Computed values

Compound & Symmetry & Case & Method & Displacement d$_{max}$ of the most displaced host atom [Å] \\
\hline
Ti3N & P6322 & neutral Ar interstitial, 24-atom cell & r2SCAN meta-GGA & 0.172 \\